DFT results

Calculations on a neutral Au-on-Ca antisite (AuCa) in CaPtAuAl$_2$ [P4/nmm] (30-atom cell, chemical potentials of the pure elements) with r²SCAN yield a defect formation enthalpy ΔH$_f$ of 2.67 eV. With GGA-PBEsol, we obtain for the neutral Zn self-interstitial (Zn$_{i}$) in LaZnHfAs$_3$ [P2$_1$/m] (24-atom cell, chemical potentials of the pure elements) a defect formation enthalpy ΔH$_f$ of 0.61 eV. Calculations on a neutral Ir vacancy defect (VIr) in LiIrF$_6$ [R$\bar{3}$] (32-atom cell, chemical potentials of the pure elements) with r²SCAN (remark: doubtful) yield a defect formation enthalpy ΔH$_f$ of 14.09 eV. With r²SCAN, we obtain for a neutral Pd vacancy defect (VPd) in palladium ditelluride [Pnma] (24-atom cell, Te-rich growth conditions) a defect formation enthalpy ΔH$_f$ of 0.62 eV. Calculations on a neutral Ni vacancy defect (VNi) in Ni$_2$Cu$_7$ [P$\bar{3}$1m] (27-atom cell, Ni-rich growth conditions) with GGA-PBEsol yield a defect formation enthalpy ΔH$_f$ of 1.41 eV. With HSE06, we obtain for a neutral Ti vacancy (site 2 of 5) in Ti12ZnGa3 [P4/mmm] (32-atom cell, from the pure elements) (remark: doubtful: it includes the strain energy of another functional's geometry) a defect formation enthalpy ΔH$_f$ of 1.75 eV. With LDA, we obtain for a neutral Sb vacancy defect (VSb) (site 3 of 10) in InAl$_9$Sb$_{10}$ [P1] (40-atom cell, chemical potentials of the pure elements) (remark: doubtful: it includes the strain energy of another functional's geometry) a defect formation enthalpy ΔH$_f$ of 3.56 eV. Calculations on a neutral Pd vacancy defect (VPd) (site 1 of 5) in CrPd$_{12}$Bi$_3$ [P4/mmm] (32-atom cell, chemical potentials of the pure elements) with r²SCAN yield a defect formation enthalpy ΔH$_f$ of 1.76 eV.